First-principles data

rev-vdW-DF2 gives Al2Sn (I4/mmm) (remark: doubtful: it relaxed to a cell whose proportions differ from the given one's by over 8%) a density of states within about 0.2 eV of the Fermi level of 0.467 states/eV per atom, a mean Fermi velocity of 12.20 10⁵ m/s, a shear modulus (Hill average) of 6.60 GPa, a Young's modulus (Hill average) of 18.97 GPa, an elastic constant C11 of 67.39 GPa and an elastic constant C12 of 38.91 GPa.
SevenNet-l3i5 (machine-learned potential) gives BaNiO3-type BaTiS3 a formation energy of -1.68 eV/atom.